crystal & system & functional & remark & ΔE$_{seg}$ for the lowest-energy segregation site, bulk CuAl$_{2}$ substitutional reference (negative = attractive) [eV] \\
\hline
Ru substituting for Al at the (112)[1-10] symmetric tilt grain boundary in θ-CuAl2 & one solute atom per 0.83 nm² & RPBE & not checked against measurements; a lower, rearranged form isn't counted & -1.09 \\